- near-interface Ge dangling-bond defect (three Ge–Ge back bonds) in the nitrided GeO2/Ge(001) stack, depth in Ge = 0.9 Å, relative to interface 2: HSE (remark: one site in one model; shallow levels aren't counted) stable charge state q for EF = EV (Ge) 0.00 e, thermodynamically stable charge state for EF at the Ge CBM -1 e
- unsaturated bond on a Ge atom bonded to three other Ge atoms, close to the interface of Al2O3 on Ge(001), 0.5 Å into the germanium from its lower (001) interface with Al2O3 (interface 2): TASK (remark: one site in one model; shallow levels aren't counted) stable charge state q for EF = EV (Ge) 0.00 e, thermodynamically stable charge state for EF at the Ge CBM -1 e